First-principles data

Formula & Symmetry & Functional & Valley splitting at the valence band maximum (HSE06) [meV] & Offset of the smallest direct gap above the band gap from the HSE06 hybrid functional with spin-orbit interaction [eV] \\
\hline
TeF4 & P212121 & HSE06 with spin-orbit coupling & 0.000 & 0.00 \\